crystal & symmetry & method & result \\
\hline
tetragonal Pd$_{3}$IrY$_{2}$Ge$_{4}$ & P4mm, #99 & r2SCAN & imaginary part of the interband dielectric function at 0.5 eV 76; imaginary part of the interband dielectric function at 0.75 eV 52; imaginary part of the interband dielectric function at 1 eV 31; imaginary part of the interband dielectric function at 1.25 eV 24; imaginary part of the interband dielectric function at 1.5 eV 18; imaginary part of the interband dielectric function at 2 eV 9.8 \\
monoclinic VMgRbCl$_{6}$ & C2, #5 & r²SCAN+U+rVV10 & net magnetic moment μ 0.22 μ_B/atom \\
tetragonal Cu$_{2}$PtLa$_{5}$ & I4/mcm, #140 & r2SCAN & density of states at the Fermi level with spin-orbit coupling 0.82 per eV per atom; cohesive energy per atom with spin-orbit coupling (SOC) 4.40 eV/atom \\
monoclinic InZnRbO$_{3}$ & P2$_{1}$/m, #11 & r2SCAN & E above hull 88 meV/atom; crystal binding energy relative to isolated atoms 3.81 eV/atom; theoretical density 5.26 g/cm3 \\